Computed values

niobium dioxide bromide (NbO2Br) [Cmcm] was studied in r²SCAN+rVV10, where its net magnetic moment equals 0.00 μB/atom. Mo2GaC MAX phase was studied in PBE, where its formation energy equals -0.13 eV/atom. AgS2(101) surface [Pnnm] was studied in r2SCAN, where its surface energy equals 0.28 J/m2. Within our DFT code (PBE), Nb Σ5(310) with two C is found to have a boundary energy of 0.210 J/m², a segregation energy of -1.10 eV per solute and an embrittling potency of -0.933 eV per solute. Within r²SCAN+rVV10, K3SbO4 [P2/c] is found to have a net magnetic moment of 0.00 μB/atom. Th2Mo [I4/mcm] was studied in r²SCAN+rVV10, where its calculated band gap equals 0.00 eV. Within VASP (PBEsol), BP with 40% BAs, doped with 10^17.15 cm⁻³ Si, grown at 900 °C with anion share 0 and 10^−3 bar of hydrogen, annealed at 575 °C is found to have a log10 of the holes per cm³ of 17.09, an acceptor level of 0.0624 eV and a supersaturation of -0.680 eV. Within HSE (25% exact exchange in Si, 33% in Ge) defect energies with mass action, Si, doped with 10^19.7 cm⁻³ Ga and 10^19.3 cm⁻³ P, grown at 1200 °C is found to have a log10 of the holes per cm³ of 19.48, a log10 of the solubility per cm³ of 20.12 and a supersaturation of -0.235 eV. the OV⁰ defect in cubic SiC with one carbon atom in a back position at a strain of (−2, −0.9, −2)% was studied in our DFT code (PBE), where its zero-phonon line equals 1.334 eV, its Huang-Rhys factor S equals 1.55 and its radiative lifetime equals 27.2 ns. SnSe with 10^16.3 potassium dopant atoms per cubic centimetre, synthesized at 550 °C with the anion share set to 1 was studied in our DFT code (r²SCAN) (remark: in holes, at the solubility limit), where its log10 of the doping limit per cm³ equals 20.13. GaAs with 10^17 zinc dopant atoms per cubic centimetre, synthesized at 550 °C with the anion share set to 0.3 was studied in HSE (33% exact exchange) defect energies with PBEsol corrections in mass action, where its log10 of the holes per cm³ equals 16.98. Within PBEsol, RhSn [Pnma] is found to have a formation energy of -0.48 eV/atom. Si: silicon with 2 B added and 3 Si removed, structure adf2cc was studied in r2SCAN, where its energy from the start equals -0.39 eV. Within CCSD(T) embedded in MP2, strained Si(100) (ε = −2%) with AsH3 adsorbed at a Si–Ge surface dimer is found to have a binding energy of the intact molecule of 0.762 eV, a barrier to moving the hydrogen of 0.552 eV, a binding energy of the split molecule of 2.49 eV and an energy released on splitting of 1.73 eV. Within PBE, Br–Si(O)–Si–Br dimers at +1% strain is found to have a strain and crowding energy of 0.97 eV per dimer and an ionisation energy of 5.43 eV. BeCo2O4 [Fd-3m] was studied in HSE06, where its calculated band gap equals 4.07 eV.